First-principles data

| Crystal | Symmetry | Method | Remark | ΔH_mix relative to HgMg3Se4 (P-43m) and HgMg3Te4 (P-43m) [meV per atom] |
|---|---|---|---|---|
| HgMg3Te2Se2 | Cmm2 | PBEsol+D3(BJ) | doubtful: it includes the strain energy of another functional's geometry | 15.93 |